Compound  Space group  System  Method  Remark  Formation energy from the elements [eV per atom]
K$_{2}$AlInSb$_{2}$  P2/m  2 + 2 superlattice  SG4  doubtful: it includes the strain energy of another functional's geometry  -0.24
CaLaGa$_{4}$  F$\bar{4}$3m  -  rev-vdW-DF2  doubtful: it includes the strain energy of another functional's geometry  -0.53